crystal	symmetry	case	method	result
Mg2GaSbN4	Pmn21	-	HSE06 hybrid DFT	calculated least direct gap 2.68 eV
(40-1) LaNi2In2 surface	C2/m, #12	spin-unpolarized	r2SCAN+rVV10	surface energy 1.16 J/m2
Pt2MnSi	Pnma	(001) surface	r2SCAN meta-GGA	surface energy 1.47 J/m2
Mg2CdS3	Fdd2	-	r2SCAN meta-GGA	binding energy of a hydrogen-like donor 82.6 meV; orbital radius of a hydrogen-like donor 12.4 Å; static permittivity that screens a point charge 7.1